formula; space group; case; theory; result
ruthenium diboride; Pmmn, No. 59; +1% isotropic strain within the (100) plane; HSE; lowest q = 0 optical phonon frequency ν_opt (minus sign if imaginary) 151.3 1/cm
RhPtAl2; P4/mmm, No. 123; -; HSE; lowest q = 0 optical phonon frequency ν_opt (minus sign if imaginary) 98.49 1/cm
MnGaP2O8; C2, No. 5; -; HSE; lowest q = 0 optical phonon frequency ν_opt (minus sign if imaginary) 75.74 1/cm
Pd2AuZn3; P4/mmm, No. 123; -; GGA-PBEsol; lowest q = 0 optical phonon frequency ν_opt (minus sign if imaginary) 61.93 1/cm
Pd4AuIn; C2/m; -; r²SCAN; lowest q = 0 optical phonon frequency ν_opt (minus sign if imaginary) 94.37 1/cm
SiCl3Br; Pmn21; -; r²SCAN+D3(BJ); lowest q = 0 optical phonon frequency ν_opt (minus sign if imaginary) 30.00 1/cm
IrGaGe; F-43m, No. 216; with the lattice vectors of CoGaGe; vdW-DF3-opt2; lowest q = 0 optical phonon frequency ν_opt (minus sign if imaginary) 237.1 1/cm
Cd2Zn2SeTe3; Pmm2, No. 25; -; r²SCAN; "lowest q = 0 optical phonon frequency ν_opt (minus sign if imaginary) 39.41 1/cm; average lattice thermal conductivity at 300 K 5.247 W/m-K; average κL at 300 K (isotopically pure) 5.345 W/m-K"
ordered Ge0.5Si2.5C; Pmm2, No. 25; -; GGA-PBEsol; lowest q = 0 optical phonon frequency ν_opt (minus sign if imaginary) 83.26 1/cm
ordered HgS0.2Se0.8; R3m, No. 160; -; GGA-PBEsol; "lowest q = 0 optical phonon frequency ν_opt (minus sign if imaginary) 16.98 1/cm; average lattice thermal conductivity at 300 K 0.910 W/m-K; κph(300 K) perpendicular to the c axis 0.970 W/m-K; average κL at 300 K (isotopically pure) 0.913 W/m-K"
Sr2Al3; Fdd2, No. 43; -; PET-OMAD-S (machine-learned potential); lowest q = 0 optical phonon frequency ν_opt (minus sign if imaginary) 67.46 1/cm
CuBiS2; R-3m; -; GGA-PBEsol; "lowest q = 0 optical phonon frequency ν_opt (minus sign if imaginary) 51.44 1/cm; mean electronic dielectric constant ε∞ 9.647; long-wavelength index of refraction (isotropic average) 3.106"